DFT results

| Formula | Space group | System | Method | Remark | Result |
|---|---|---|---|---|---|
| PdAu₂Ag₅ | Pbam | neutral Au antisite on the Pd site, 32-atom cell, chemical potentials of the pure elements | r²SCAN-L | doubtful: it includes the strain energy of another functional's geometry | formation energy 0.27 eV |
| SnPtSe₄ | C2/m | substitutional As on the Se site (next to 2 Pt and 1 Sn), 1 of 24 replaced | HSE06+D3(BJ) | - | calculated widest gap near the Fermi level 0.531 eV; calculated gap between filled and empty levels 0.000 eV |
| GeSi5C5Sn | P3 | V substituting for Si (site 1 of 3), 1 in 15 | r²SCAN+D3(BJ)-ATM | - | net spin moment of the cell 1 μB; largest spin moment on one atom 0.861 μB |
| BaMgAuSiGe | C222₁ | - | DFT (PBEsol) | doubtful: it relaxed to a cell whose proportions differ from the given one's by over 8% | volume 22.1 Å³ per atom |
| PdS (palladium sulfide) | P4₂/mmc | (101) face, 9.1 Å slab | DFT (r2SCAN) | - | mean distance to the nearest neighbour 2.285 Å; distance between the film's outermost nuclei 7.429 Å; shortest distance between two atoms 2.241 Å |
| Sr2GaSiN | P21/m | - | AM05 | doubtful: it includes the strain energy of another functional's geometry | formation energy -0.74 eV per atom |
| W₅Ta₂Mo₂ | Immm | - | OFR2 | - | density of states within about 0.4 eV of the Fermi level 0.396 states/eV per atom |
| Ti₆Sn₂O(0001) slab | P3̄m1 | 14.2 Å slab | DFT (PBEsol) | - | density of states within about 0.2 eV of the Fermi level 1.191 states/eV per atom |
| In₂Al₂BP₅ | Cm | - | DFT (PBEsol) | - | formation energy -0.25 eV per atom |
| BiSb₃Se₄Te₂ | Cm | sheet, 2-layer slab | HLE17 | doubtful | ionization potential 6.83 eV |
| MnNi₂Al₃(110) slab | P4/mmm | 4.0 Å slab | PBEsol+SOC | - | net magnetic moment 0.54 μB per atom |
| Cu₄In₃AlSe₈ | P1 | substitutional Zn on the In site (site 1 of 3), 1 of 6 replaced | MACE-MPA-0+D3(BJ) (machine-learned potential) | - | substitution energy -0.18 eV |
| La₂Ir₂Pt₂P₃ | I4̄m2 | neutral vacant La site, periodic cell with 36 atoms | DFT (r2SCAN) | - | density of states within about 0.4 eV of the Fermi level 0.291 states/eV per atom |
| Ca₂MnI₆ | P3̄1m | sheet, 2-layer slab | HSEsol | - | largest spin moment on one atom 4.712 μB |
| Ag₂VPO₆ | C2/m | substitutional Hf on the vanadium site, 1 of 4 replaced | hybrid DFT (HSE06) | - | calculated gap between filled and empty levels 1.719 eV; net spin moment of the cell 1 μB; largest spin moment on one atom 0.505 μB |
| Zn₂HgSe₃ | P1 | - | rev-vdW-DF2 | - | mean distance from Zn to its 2 nearest neighbours 2.474 Å |
| CaCuAl | - | (100) film, ≈14-Å-thick layer with the outermost Cu substituted by Zn, indices in the ordered crystal's lattice basis | DFT (PBEsol) | - | mean distance to the nearest neighbour 2.667 Å; height between the outermost atoms 13.54 Å; distance from a replaced site to the nearest atom of the rest of the film 2.461 Å |
| MgZn₃Se₄ | P4̄3m | substitutional Sb on the Se site, 1 of 16 replaced | hybrid DFT (HSE06) | doubtful: it includes the strain energy of another functional's geometry | substitution energy 3.28 eV |
| Pd6NiAl2 | Fmmm | - | DFT (PBEsol) | - | volume 13.8 Å³ per atom |
| NiCu₃O₆ | Cmmm | substitutional Cd on the Cu site (site 1 of 2), 1 of 9 replaced | r²SCAN+rVV10 | - | density of states within about 0.4 eV of the Fermi level 0.344 states/eV per atom; spin polarisation near the Fermi level -14.96 %; net spin moment of the cell 10.08 μB; largest spin moment on one atom 0.967 μB |
| Ga₄N₃P | R3m | neutral vacant Ga site (site 2 of 4), 32-atom cell, chemical potentials of the pure elements | MACE-MPA-0 (machine-learned potential) | - | formation energy 4.05 eV |
| ZrPdIn₂(110) slab | P4/mmm | 4.5 Å slab | hybrid DFT (HSE06) | - | calculated band gap 0.00 eV |
| Si₅Ge₄Sn | C2 | substitutional Sb on the Sn site, 25% Sb doping | WC | - | calculated gap between filled and empty levels 0.000 eV |
| MnCu₃Al₄ | P4/mmm | neutral vacant Al site (14-fold site), 32-atom cell, chemical potentials of the pure elements | PET-OMat-S (machine-learned potential) | - | formation energy 1.72 eV |
| K₂PbO₃ (potassium plumbate) | Cmc2₁ | substitutional Bi on the Pb site, 1 of 6 replaced | vdW-DF-cx | doubtful: the moment doesn't fit the electron count, so bands are partly filled on this k-mesh | calculated widest gap near the Fermi level 1.047 eV; calculated gap between filled and empty levels 0.000 eV |
| Ce2Ru2Al | Cmce | (110) surface, 10.1 Å film | hybrid DFT (HSE06) | - | calculated band gap 0.00 eV |
| Ag₅Al | P4/mmm | neutral vacant Ag site (site 3 of 3), periodic cell with 24 atoms | hybrid DFT (HSE06) | - | density of states within about 0.4 eV of the Fermi level 0.260 states/eV per atom |
| Na₃N (sodium nitride) | Pm3̄m | substitutional C on the N site, 1 of 8 replaced | MACE-MPA-0 (machine-learned potential) | - | substitution energy 2.67 eV |
| TiS | P63/mmc | Fe substituting for Ti, 1 in 18 | DFT (r2SCAN) | doubtful: the cells may be in different spin or electronic states, so their differences needn't come from the stated change | lattice constant a 3.312 Å; lattice constant c 6.341 Å; mean distance from the doped site to its 6 nearest neighbours 2.471 Å; change in volume per atom 1.571 % |
| Ba₃Sr₃Mg₂ | Immm | - | DFT (PBEsol) | - | volume 46.6 Å³ per atom |
| SrCaPt | F-43m | neutral Ca vacancy, 48-atom cell, from the pure elements | r²SCAN+D3(BJ)+SOC | doubtful | formation energy 1.21 eV |
| Hf₂TiS₄Se₂ | P3̄m1 | substitutional Cl on the S site (next to 3 Ti), 25% Cl doping | r²SCAN+D3(BJ) | - | lattice constant a 3.626 Å; lattice constant c 17.86 Å; mean distance from the doped site to its 3 nearest neighbours 2.588 Å; change in volume per atom 2.260 % |